First-principles data

Within PBEsol, the (010) facet of monoclinic InSb3Se6 (#11) (slab thickness = 6.1 Å) is found to have a surface energy of 0.48 J m⁻². MgHf2Zr (P4mm) was studied in PET-OMAD-S (machine-learned potential), where its formation energy equals 0.02 eV atom⁻¹. Within PBEsol, hexagonal Ga3PtZr2 (#194) is found to have a density of electronic states g(E) within roughly 0.4 eV on either side of the Fermi level of 0.757 states/eV per atom. An I-for-Cl substitution (I_{Cl}) in cubic Cl6K4Mn (#229) (1/18 substitution) was studied in HSE06, where its calculated widest band gap in the vicinity of the Fermi level equals 4.088 eV, its calculated ε(lowest unoccupied) − ε(highest occupied) equals 4.088 eV, its total magnetic moment per cell equals 15 μ_B and its largest local spin magnetic moment μ_spin equals 4.625 μ_B.